PET-OMat-S (machine-learned potential) predicts that PtNi2CuAl6 intermetallic in P3m1 (remark: without LO-TO splitting) has a highest-frequency Γ mode without LO–TO splitting of 370 cm-1.
MACE-MPA-0 (machine-learned potential) gives the (0001) C1 Cr2 N1 surface in P-3m1 (8.1 Å slab) a surface energy γ of 1.28 J/m2.
r2SCAN gives a freestanding sheet of ordered W0.5Mo0.5Te2 in Cm (N = 3 layers) (remark: doubtful) an E_vac − E_VBM of 4.83 eV.
PBE gives Ba2SrCo3O6 in C2 (remark: doubtful: it includes the strain energy of another functional's geometry) a mixing energy relative to BaCoO2 and SrCoO2 in the P3121 structure of -1.799 meV per atom.
PBEsol predicts that Al1 As2 Ga1 In2 Sb2 in Pmm2 has a ρ of 5.246 g/cm3, an avg. NN distance rNN of 2.580 Å, a lattice constant a of 4.292 Å, a unit-cell edge length b of 8.680 Å, a c lattice constant of 6.114 Å and a mean In–neighbor distance (4 nearest neighbors) of 2.713 Å.
r2SCAN predicts that the (010) ordered In0.25Al0.75As surface in Cm (4.1 Å slab) has an E_vac − E_VBM of 5.87 eV.
rev-vdW-DF2 gives a sheet of W2MoS3Se3 in Cm (1 layer) (remark: doubtful) an average electron effective mass of 0.53 m₀.
MACE-MPA-0 (machine-learned potential) predicts that Br2 Cd1 Cs1 I1 in P4/mmm (remark: doubtful: the cell and its end members may not have kept one structure) has a mixing energy relative to CsCdBr3 and CsCdI3 in the Pm-3m structure of 6.710 meV per atom.
MS2 gives a film with its surfaces parallel to the (100) planes of zirconia (thickness of about 8 Å, with substitution of the outermost O by Se) an E_vac − E_VBM of 6.68 eV.
PBE predicts that the (100) marcasite-type ruthenium diantimonide surface (6.0 Å slab) has a work function Φ of 4.46 eV.
PBE predicts that NbMoN2 in P3m1 has a minimum optical phonon frequency ω_min at the Γ point (imaginary modes negative) of 129.0 cm-1.
PBEsol predicts that the (11-20) face of CoNiCu intermetallic in P3m1 (6.2 Å slab) has an avg. NN distance rNN of 2.369 Å, a height difference between the highest and lowest nuclei in the film of 4.919 Å and a smallest interatomic separation of 2.300 Å.
r2SCAN gives Br10 Cl1 I1 Rb12 in C2/m a ρ of 3.871 g/cm3, an avg. NN distance rNN of 3.533 Å, a lattice constant a of 18.54 Å, a unit-cell edge length b of 8.285 Å, a c lattice constant of 11.69 Å and a β (conventional cell) of 108.4 degrees.
MACE-MPA-0 (machine-learned potential) predicts that ordered InTe0.5Se0.5 in Pmn21 has an incompressibility of 19 GPa.
rev-vdW-DF2 predicts that a neutral Mo_{S} center (next to 3 Mo) in TiMoS4 (titanium molybdenum sulfide) in P-6m2 (24 atoms per supercell) has an average DOS within approximately ±0.4 eV of the Fermi level of 0.515 states/eV per atom.
MEAM (force field) predicts that MnFe3Co2Ni10 intermetallic in Pmm2 (long dopant–dopant distance) (remark: doubtful: the cells may differ in a second way, such as a distortion that only some of them made, so their differences needn't come from the stated change) has a pair interaction energy (negative = attractive) of 0.005 eV.
PET-OMat-S (machine-learned potential) predicts that Li2Pd7Pt5Cd2 intermetallic in I-42m has an incompressibility of 148 GPa.
MS2 predicts that a neutral O vacancy (next to 2 Ta) in Pb2AlTaO6 in P4/mmm (30-atom cell) has a net magnetic moment of the simulation cell (spin only) of 0.041 μB and a maximum local spin moment of 0.003 μB.
PET-OMat-S (machine-learned potential) predicts that a Ni_{Cu} center in gamma-copper(I) bromide (substituted fraction x = 1/16) has a substitution energy E_sub of 0.88 eV.
PBE predicts that Pb1 S1 Se1 Sn1 in R3m has a lattice constant a of 4.258 Å, a c lattice constant of 20.99 Å, a ρ of 6.606 g/cm3, an avg. NN distance rNN of 2.948 Å and a smallest interatomic separation of 2.935 Å.
PBEsol gives a neutral V_{Ti} center (site 2 of 2) in BST50 in R3m (30 atoms per supercell) (remark: doubtful) a net magnetic moment of the simulation cell (spin only) of 4 μB and a maximum local spin moment of 0.723 μB.
HSE06 gives the (11-20) surface of MgCd2Zn2Te5 in R3m (4.5 Å film) a calculated band-gap energy of 3.08 eV.
optB88-vdW predicts that ZrTaC2 (zirconium tantalum carbide) in P4/mmm (remark: doubtful) has an average DOS within approximately ±0.4 eV of the Fermi level of 0.292 states/eV per atom.
PBEsol predicts that the (101) iron(II) oxide surface in P42/mmc (4.8 Å slab) (remark: not the ground state) has a work function Φ of 5.19 eV. In experiments on FeO (NaCl type, Fm-3m), the work function is 3.85 eV.
revPBE gives a Sb_{Zr} center in F2 Se1 Zr1 in P4/mmm (substituted fraction x = 1/8) (remark: doubtful) a net magnetic moment of the simulation cell (spin only) of 0.000 μB and a maximum local spin moment of 0.000 μB.
r2SCAN predicts that a neutral V_{O} center (site 4 of 4) in Y2TaNbO8 (yttrium tantalum niobium oxide) in C2 (24-atom host supercell, chemical potentials taken from the elemental phases) has a formation enthalpy of 6.71 eV.
RPBE gives Al1 As1 In2 P2 in P3m1 a hole eff. mass (directional harmonic avg.) of 0.186 m₀.
PBEsol predicts that a Cu_{Mn} center in MgMn intermetallic in Pm-3m (substituted fraction x = 1/16) has an average DOS within approximately ±0.4 eV of the Fermi level of 0.876 states/eV per atom, a spin polarization P close to the Fermi level of -3.49 %, a net magnetic moment of the simulation cell (spin only) of 4.043 μB and a maximum local spin moment of 3.464 μB.
MACE-MPA-0 (machine-learned potential) predicts that Cd2Mn3O8 (cadmium manganese oxide) in P63mc has an incompressibility of 126 GPa.
PBEsol predicts that In3 O14 Sc1 Si4 in C2 has an average electron effective mass of 0.41 m₀.
PBEsol+D3(BJ) gives MgO in Pm-3n a calculated largest gap near EF of 2.885 eV and a calculated energy gap between occupied and unoccupied states of 2.885 eV. When MgO (rock-salt, Fm-3m) is measured, the band gap is 7.8 eV (approximate).
PBEsol predicts that the (10-10) face of TaMoN2 (tantalum molybdenum nitride) in P-3m1 (7.5 Å slab) has an avg. NN distance rNN of 2.124 Å, a height difference between the highest and lowest nuclei in the film of 6.226 Å and a smallest interatomic separation of 2.091 Å.